{"formula": "Yb2SnGe2", "sg": "P4/mbm", "case": "neutral V_Sn center, 30-atom cell, from the pure elements", "xc": "DFT-PBEsol", "defect formation enthalpy ΔHf [eV]": 1.22}
{"formula": "CaAu7", "sg": "Fm-3m", "case": "neutral Ca-on-Au antisite (next to 12 Au), 32-atom cell, Ca-rich", "xc": "DFT (r2SCAN)", "remark": "doubtful", "defect formation enthalpy ΔHf [eV]": -2.66}
{"formula": "La6Sb3As2Te", "sg": "C2/m", "case": "neutral V_La center (next to 3 As and 3 Sb), 36-atom cell, from the pure elements", "xc": "TM", "remark": "doubtful: it includes the strain energy of another functional's geometry", "defect formation enthalpy ΔHf [eV]": 5.28}
{"formula": "TiTa3V8", "sg": "P3m1", "case": "neutral Ta vacancy (next to 1 Ta, 3 Ti and 12 V), 36-atom cell, from the pure elements", "xc": "vdW-DF3-opt2", "remark": "doubtful: it includes the strain energy of another functional's geometry", "defect formation enthalpy ΔHf [eV]": 5.37}